## Mn4CaBaAs4 in Pm, +2% (001) biaxial strain, out-of-plane dimension fixed
GGA-PBEsol results
mean distance to the nearest neighbour: 2.557 Å
shortest distance from Ca to its first shell of neighbours: 3.048 Å
longest distance from Ca to its first shell of neighbours: 3.242 Å